Computed values

When the N_O–N_O center in rutile GeO2 (charge +1, spin 1/2, about C1 symmetry, nucleus: Ge with 5 O at 1.87 to 1.89 Å and 1 N at 2.08 Å, 3.11 Å from the atom with the most spin) is calculated with PBEsol on HSE06 geometries (remark: this charge is never the stable one; the sign means little, as η is near 1), the quadrupole coupling eQVzz/h of ⁷³Ge is 17.6 MHz.